With r²SCAN, we obtain for TiTa<sub>2</sub>Ru<sub>3</sub> (P4/mmm) a formation energy of -0.5 eV/atom.
With LDA, we obtain for YScAs<sub>2</sub> (R-3m) a formation energy of -1.5 eV/atom.
Calculations on La<sub>2</sub>AgSn (Fm-3m) with HSE06 (remark: doubtful: it includes the strain energy of another functional's geometry) yield a formation energy of -0.6 eV/atom.
With rVV10, we obtain for Ta2VRh (P4/mmm) a formation energy of -0.3 eV/atom.
With HSE06, we obtain for ordered In<sub>0.25</sub>Ga<sub>0.75</sub>N (R3m) a formation energy of -0.3 eV/atom.
With r2SCAN+rVV10, we obtain for Ni4InGe3 (Im-3m) a formation energy of 0.0 eV/atom.
With PBEsol, we obtain for SrLaNO (R3m) a formation energy of -2.1 eV/atom.
Calculations on Hg<sub>3</sub>As<sub>2</sub>Cl<sub>2</sub> (P-1) with rVV10 yield a formation energy of -0.3 eV/atom.
Calculations on BaAuZn<sub>2</sub>Ga (Imm2) with PBEsol yield a formation energy of -0.4 eV/atom.
Calculations on Au<sub>2</sub>CdHfSe<sub>2</sub>Te<sub>2</sub> (Fmm2) with r²SCAN yield a formation energy of -0.4 eV/atom.
With mBEEF, we obtain for kesterite CZTSe a formation energy of -0.4 eV/atom. In the lab, Cu2ZnSnSe4 (I-4) shows a formation enthalpy of -391.91 kJ/mol (298 K, calorimetry from elements).
Calculations on RbYIn<sub>2</sub>Cl<sub>6</sub> (R3) with LDA (remark: doubtful: it includes the strain energy of another functional's geometry) yield a formation energy of -1.8 eV/atom.
Calculations on AgLaYAl (F-43m) with PBEsol yield a formation energy of -0.3 eV/atom.
With HSE06, we obtain for ordered MgMnS<sub>1.5</sub>Se<sub>0.5</sub> (R3m) (remark: not the ground state) a formation energy of -1.3 eV/atom.
Calculations on Pb<sub>3</sub>Sn<sub>2</sub>CdTe<sub>6</sub> (C2/m) with r²SCAN yield a formation energy of -0.4 eV/atom.
Calculations on Sr<sub>2</sub>BiO<sub>2</sub> (I4/mmm) with PBEsol yield a formation energy of -1.7 eV/atom.